{"compound": "β-Si3N4(0001) with NH2 and NH coverages of 6.0 and 6.0 nm⁻²", "system": "band of the N-H stretch of weakly hydrogen-bonded NH bonded to two Si (one mode per cell) at the reacting site after the step Ru(chd)(CO)3 → Ru(chd)(CO)2* + CO (chd = 1,3-cyclohexadiene), simulation cell of 1.5 nm²", "method": "PBEsol", "remark": "the product may have lower forms", "mean length of the stretching bonds [Å]": 1.030}
{"compound": "Si(100)-p(2×2) (clean, buckled dimers)", "system": "band of the Mo-O stretch of O bonded to Mo and Si (one mode per cell) at the reacting site after the step MoO2Cl2 → MoO2Cl* + Cl*, simulation cell of 1.2 nm²", "method": "rev-vdW-DF2", "remark": "the product may have lower forms", "mean length of the stretching bonds [Å]": 1.914}
{"compound": "α-cristobalite SiO2(101) with 4.9 single silanols per nm²", "system": "band of the Hf-O stretch of O bonded to Al and Hf (mixed with the Al-O stretch of O bonded to Al and Hf; one mode per cell) at the reacting site after the step Al-O-H* + HfCl4 → Al-O-HfCl3* + HCl (earlier: AlMe3 monomer binds at O-H and loses Me as CH4, then H2O replaces the grafted group's Me with OH, releasing CH4 (twice)), 1.6 nm² cell", "method": "rev-vdW-DF2", "remark": "the product may have lower forms", "mean length of the stretching bonds [Å]": 1.880}
{"compound": "hydroxylated (-111)-oriented monoclinic HfO2 surface with 2.3 × 10¹⁴ terminal and 2.3 × 10¹⁴ bridging OH per cm²", "system": "band of the Hf-O stretch of O bonded to Hf and Si (mixed with the skeletal bend at Si bonded to two C, N and O; one mode per cell) at the reacting site after the step O-H* + SiMe2(NMe2)2 → O-SiMe2(NMe2)* + HNMe2, simulation cell of 1.3 nm²", "method": "PBEsol", "remark": "the product may have lower forms", "mean length of the stretching bonds [Å]": 2.046}
{"compound": "α-Al2O3(0001) (hydroxylated, bridging OH: 15.3 nm⁻²)", "system": "band of the O-H stretch of OH bonded to two Al (the higher in wavenumber of 2 such; 3 modes per cell) at the reacting site before the step Ru(dmbd)(CO)3 → Ru(dmbd)(CO)2* + CO (dmbd = 2,3-dimethylbutadiene), simulation cell of 1.4 nm²", "method": "rev-vdW-DF2", "mean length of the stretching bonds [Å]": 0.968}